compound & symmetry & method & light transmittance τv of a 10 nm layer [%] \\
\hline
SrHg2 & P6/mmm & r2SCAN & 48 \\
YBiS & P4/nmm & r2SCAN+rVV10 & 61 \\
YGeS & P4/nmm & r2SCAN & 48 \\
TeSe & I4/m & r2SCAN+rVV10 & 25 \\
CaCo2N2 & I4/mcm & r2SCAN & 38 \\
ScSe3 & Cmcm & r2SCAN+rVV10 & 49 \\